With r²SCAN+rVV10, we obtain for Hf substituting for La in LiLa2FeO6 [R-3] (1 in 8) (remark: not the ground state) a substitution energy E_sub of 0.8 eV.

With vdW-DF3-opt1, we obtain for Mg-site Ag (Ag_{Mg}) in MgZrIn₆ intermetallic [P4/mmm, tetragonal] (1 in 4) (remark: doubtful: it includes the strain energy of another functional's geometry) a substitution energy E_sub of 0.6 eV.

With DFT (PBEsol), we obtain for a neutral Ga-on-Pt antisite (Ga_{Pt}) in Zr₂PtGa₃ intermetallic [P6₃/mmc, hexagonal] (36-atom cell) an electronic density of states near the Fermi level (within about 0.4 eV) of 0.696 states/eV per atom.

With HSE06 hybrid DFT, we obtain for the (001) surface of strontium rhodium arsenide SrRh₂As₂ [P2₁/c, monoclinic] (4.2 Å film) an electronic density of states near the Fermi level (within about 0.2 eV) of 0.709 states/eV per atom.

Calculations on IrSbTe [Pca2₁, orthorhombic] with MACE-MPA-0 (machine-learned potential) yield a shear modulus (VRH average) of 73.18 GPa, a Young's modulus (Voigt–Reuss–Hill average) of 183.0 GPa, a highest Γ-point phonon frequency of the simulation cell of 194.7 cm⁻¹, a Poisson's ratio from the Hill-averaged bulk and shear moduli of 0.250, a longitudinal sound velocity vl (polycrystalline) of 4.511 km/s and a transverse acoustic velocity vT in polycrystalline form of 2.604 km/s.

Calculations on the cesium sodium tantalum selenide CsNa₂TaSe₄ [I4̄2m, tetragonal] with HSE06 hybrid DFT yield a calculated band-gap energy of 2.9 eV.

With r2SCAN meta-GGA, we obtain for Zn-site Ga (Ga_{Zn}) (site 1 of 5) in CuZn₁₅ intermetallic [P6̄m2, hexagonal] (1 in 45) (remark: doubtful) an electronic density of states near the Fermi level (within about 0.4 eV) of 0.179 states/eV per atom.

Calculations on BeLa3LuS7 [P63] with SOGGA yield a formation energy from the elements of -1.9 eV atom⁻¹.

Calculations on Se-site Br (Br_{Se}) (site 2 of 3) in Pb₆Se₅Te [Pmmm, orthorhombic] (1 in 20) with DFT (PBEsol) yield a calculated energy separation between the highest filled and lowest empty states of 0.000 eV.

With DFT-LDA, we obtain for a neutral Te vacancy (next to 4 Te) in In2Te5 [C2/m] (35-atom cell) (remark: doubtful: the moment doesn't fit the electron count, so bands are partly filled on this k-mesh) a cell spin magnetic moment of 1.769 Bohr magnetons and a maximum local spin moment of 0.397 Bohr magnetons.

Calculations on Si-site Sb (Sb_{Si}) in strontium nickel silicide SrNiSi₂ [R3̄m, rhombohedral] (1 in 16) with r²SCAN+SOC (remark: doubtful: it includes the strain energy of another functional's geometry) yield a substitution energy E_sub of 0.5 eV.

Calculations on the (101̄0) surface of La₃Pt₂NiSn₃ intermetallic [P6̄2m, hexagonal] (13.1 Å film) with HSE06 hybrid DFT yield a calculated band-gap energy of 0.0 eV.